Computed values

indium aluminum oxide InAlO₃ (C2/m), v_In⁰, 30-site supercell by DFT (PBE) → total magnetic moment per cell 3 Bohr magnetons, largest local spin magnetic moment μ_spin 0.639 Bohr magnetons
t-ZrO₂, Nb_Zr, 1/8 substitution by DFT (PBEsol) → total magnetic moment per cell 1 Bohr magnetons, largest local spin magnetic moment μ_spin 0.430 Bohr magnetons
beta-GaSe (P63/mmc), Ge substituting for Ga, under -0.8% of biaxial strain in the (0001) plane, 1 in 16 by r2SCAN+D3(BJ) (remark: doubtful: the moment doesn't fit the electron count, so bands are partly filled on this k-mesh) → total magnetic moment per cell 0.556 Bohr magnetons, largest local spin magnetic moment μ_spin 0.074 Bohr magnetons
InGaAl2O6 (R3), neutral In vacancy, 40-atom cell by WC → total magnetic moment per cell 3 Bohr magnetons, largest local spin magnetic moment μ_spin 0.303 Bohr magnetons